r2SCAN ΔSCF on r2SCAN+rVV10 geometries predicts that a surface Hf atom (bonded to 4 F and 4 O; 2.3 Å below the adsorbate-free surface's top heavy atom) beside intact adsorbed AlMe2Cl on fluorinated (-111) face of monoclinic-phase HfO2 carrying 18.3 fluorine atoms per square nanometer (adsorbed at an areal density of 0.76/nm²) (remark: its lab check passed, but had no case like this; the surface is metastable, as it has a lower form; a bond of the surface opens; less sure for a transition metal in a compound) has a Hf 4f7/2 core-level shift excluding final-state screening, relative to the same line of the substrate of 0.99 eV.